* TlAgS in Pnma, holes: HSE06 + SOC (S²σ/τ)_max at T = 300 K subject to abs(S) ≥ 100 μV/K 6.2 ×10¹⁰ W/(m K² s), (S²σ/τ)_max at T = 600 K subject to abs(S) ≥ 100 μV/K 24 ×10¹⁰ W/(m K² s)
* SrSbF5 in Pbcm, electrons: HSE06 + SOC (S²σ/τ)_max at T = 300 K subject to abs(S) ≥ 100 μV/K 8.8 ×10¹⁰ W/(m K² s)
* Li2In2SiS6 in Cc, monoclinic, electrons: r²SCAN + SOC largest ratio of power factor to scattering time at 300 K 2.6 ×10¹⁰ W/(m K² s), largest ratio of power factor to scattering time at 600 K 7.0 ×10¹⁰ W/(m K² s), largest ratio of power factor to scattering time at 900 K 11 ×10¹⁰ W/(m K² s)
* HfTi2Ni4Sb4 in I-42m, tetragonal, electrons: r²SCAN + SOC (remark: The undoped crystal's own electrons and holes change the coefficient by 10 μV/K or more up to 10¹⁸ per cm³ at 600 K and up to 10¹⁹ at 900 K, and the second set's often at heavier doping and lower temperature too. Those values hang on the gap, and on giving electrons and holes the same relaxation time. HSE06 gives these bands a gap of 0.88 eV) largest ratio of power factor to scattering time at 300 K 12 ×10¹⁰ W/(m K² s), largest ratio of power factor to scattering time at 600 K 34 ×10¹⁰ W/(m K² s), largest ratio of power factor to scattering time at 900 K 56 ×10¹⁰ W/(m K² s)
* monazite-type bismuth phosphate in P21/c, monoclinic, electrons: HSE06 + SOC largest ratio of power factor to scattering time at 300 K 8.1 ×10¹⁰ W/(m K² s), largest ratio of power factor to scattering time at 600 K 15 ×10¹⁰ W/(m K² s), largest ratio of power factor to scattering time at 900 K 19 ×10¹⁰ W/(m K² s)
* BaCaGe in Pnma, electrons: HSE06 + SOC largest ratio of power factor to scattering time at 300 K 2.8 ×10¹⁰ W/(m K² s), largest ratio of power factor to scattering time at 600 K 8.0 ×10¹⁰ W/(m K² s), largest ratio of power factor to scattering time at 900 K 16 ×10¹⁰ W/(m K² s)
* scandium(III) selenide in Fddd, orthorhombic, electrons: HSE06 + SOC largest ratio of power factor to scattering time at 300 K 12 ×10¹⁰ W/(m K² s), largest ratio of power factor to scattering time at 600 K 29 ×10¹⁰ W/(m K² s), largest ratio of power factor to scattering time at 900 K 47 ×10¹⁰ W/(m K² s)
* GaSe2 in P-1, triclinic, electrons: HSE06 + SOC largest ratio of power factor to scattering time at 300 K 6.9 ×10¹⁰ W/(m K² s), largest ratio of power factor to scattering time at 600 K 21 ×10¹⁰ W/(m K² s), largest ratio of power factor to scattering time at 900 K 38 ×10¹⁰ W/(m K² s)
* CaSnSeS in Pmm2, orthorhombic, electrons: HSE06 + SOC largest ratio of power factor to scattering time at 300 K 3.2 ×10¹⁰ W/(m K² s), largest ratio of power factor to scattering time at 600 K 14 ×10¹⁰ W/(m K² s), largest ratio of power factor to scattering time at 900 K 36 ×10¹⁰ W/(m K² s)
* Cu2CdSiTe2S2 in Fmm2, holes: HSE06 + SOC largest ratio of power factor to scattering time at 300 K 19 ×10¹⁰ W/(m K² s), largest ratio of power factor to scattering time at 600 K 43 ×10¹⁰ W/(m K² s), largest ratio of power factor to scattering time at 900 K 61 ×10¹⁰ W/(m K² s)
* SrHfO3 in Imma, electrons: HSE06 + SOC largest ratio of power factor to scattering time at 300 K 5.1 ×10¹⁰ W/(m K² s), largest ratio of power factor to scattering time at 600 K 22 ×10¹⁰ W/(m K² s), largest ratio of power factor to scattering time at 900 K 47 ×10¹⁰ W/(m K² s)
* SrTi(AsO4)2 in C2/m, monoclinic, electrons: HSE06 + SOC largest ratio of power factor to scattering time at 300 K 7.8 ×10¹⁰ W/(m K² s), largest ratio of power factor to scattering time at 600 K 14 ×10¹⁰ W/(m K² s), largest ratio of power factor to scattering time at 900 K 19 ×10¹⁰ W/(m K² s)